First-principles data

Crystal & Space group & Case & Method & Remark & Result \\
\hline
AcTlSe2 & R-3m & (11-20) surface, 4.5 Å film & sX-LDA & - & calculated energy band gap 2.5 eV \\
tetragonal ZrVCu2Ga4 & P4mm, no. 99 & - & r2SCAN & doubtful: the cells may be in different spin or electronic states, so their differences needn't come from the stated change & unit-cell edge length c 8.389 Å \\
orthorhombic HfRuSi & Pnma, no. 62 & (010) face, 6.1 Å film & HSE06 & - & N(E) within ~0.2 eV of E_F 0.428 states/eV per atom \\
TiMoN2 & P-3m1 & (10-10) surface, 9.8 Å film & r2SCAN & - & WF 4.2 eV \\
SrLaAuIn & F-43m & Ba substituting for La, 1 in 8 & vdW-DF2 & doubtful: it includes the strain energy of another functional's geometry & ΔE_sub 0.0 eV \\
monoclinic Be2Ge2PSb3 & C2, no. 5 & - & PBEsol & - & Debye temperature (elastic) 332.5 K \\
SrRu2P2 & I4/mmm & Cu substituting for Ru, 1 in 10 & r2SCAN & - & ΔE_sub 1.5 eV \\
orthorhombic La2CoO4 & - & neutral cobalt-site vacancy (VCo), 28-atom cell, from the pure elements & HSE06 & doubtful: it includes the strain energy of another functional's geometry & energy of formation 1.9 eV \\